Simulation summary

K2NiPbO4 (#10) by CHGNet 0.3.0 (machine-learned potential) → K0 80 GPa